First-principles data

Formula, Symmetry, Case, Method, Electron affinity [eV]
BaAl2O4, P6322, "(0001) surface, ending in BaO over Al, from the bulk band edges", DFT (r2SCAN), 0.8
Cs3(B12H12)Br(11-20), R-3m, "half a layer of Cs termination above 2 H, from the bulk band edges", hybrid DFT (HSE06), -0.1
ThTe2I2, C2/m, "(001) surface, ending in Te over 2 I, from the bulk band edges", hybrid DFT (HSE06), 4.4
MnMoTeO6(0 0 1), P21212, "2 O termination above Mo, from the bulk band edges", r2SCAN+U+rVV10, 4.9
BaSc2Si3O10(1 0 0), P21/m, "2 O termination above O, from the bulk band edges", hybrid DFT (HSE06), 0.8
Cu4TiTe4(1 0 1), I-42m, "half a layer of Cu termination above Te, from the bulk band edges", DFT (r2SCAN), 3.7
CaLa2Se4, I-42d, "(100) surface, ending in half a plane of Se over La, 2 Se and 2 La, from the bulk band edges", hybrid DFT (HSE06), 2.7
Ag2BeSiSe4(0 0 1), I-4, "half a layer of AgBe termination above 2 Se, from the bulk band edges", hybrid DFT (HSE06), 4.1
ordered PbZr0.5Ti0.5O3(1 1 0), I4mm, "Pb2O2 termination above ZrTiO4, from the bulk band edges", hybrid DFT (HSE06), 2.0
Al2GeO5(1 0 0), Cmcm, "Al2GeO5 termination above Al2GeO5, from the bulk band edges", DFT (r2SCAN), 2.4
La3BO3N2(0 0 1), Pnma, "La termination above O, from the bulk band edges", DFT (r2SCAN), 1.4
Cs2CrO4(1 0 0), Pnma, "Cs termination above 2 O, O, Cr and O, from the bulk band edges", hybrid DFT (HSE06), 2.3
TiSi2O6(1 0 0), C2/c, "O termination above Ti, from the bulk band edges", hybrid DFT (HSE06), 4.0
TiNb3O6(11-20), R-3, "O termination above O (out of NbO2), NbO (out of NbO2) and NbO, from the bulk band edges", hybrid DFT (HSE06), 4.3
okayamalite (Ca2SiB2O7), -, "(2 0 1) surface, 2 O termination above O, from the bulk band edges", DFT (r2SCAN), 0.3
chalcopyrite MgSnAs2(1 1 0), -, "MgSnAs2 termination above MgSnAs2, from the bulk band edges", r2SCAN+rVV10, 4.3
ZnBeSe2(1 1 0), Pna21, "Se termination above Be, from the bulk band edges", DFT (r2SCAN), 2.9
Sr5Si2N6(1 1 -1), C2/c, "Sr termination above N, from the bulk band edges", hybrid DFT (HSE06), -0.1
WSi2O6(1 0 0), C2/c, "O termination above W, from the bulk band edges", hybrid DFT (HSE06), 3.7
AgGaGeSe4(1 0 0), I-4, "half a layer of Se termination above half a layer of Se and AgGaGe, from the bulk band edges", hybrid DFT (HSE06), 4.5
ordered Cd0.2Zn0.8Se(0 0 1), I-4m2, "half a layer of Zn termination above Se and Cd, from the bulk band edges", DFT (r2SCAN), 4.0
BiScO4, P2/c, "(010) surface, ending in 2 O over Sc, from the bulk band edges", DFT (r2SCAN), 6.0
AlTa2O6(0 0 1), P42/mnm, "half a layer of AlO2 termination above TaO2, from the bulk band edges", DFT (r2SCAN), 2.9
Si2BP, I-42d, "(112) surface, ending in BP over Si, from the bulk band edges", DFT (r2SCAN), 4.8